Computed values

[the filling of voids (r2SCAN)] Cr2TeO6 [P42/mnm], element: H: H atoms taken up per formula unit = 2
[the filling of voids (a learned potential's choice of filling)] Pt8PTe7 [R3m], element: H: H atoms taken up per formula unit = 1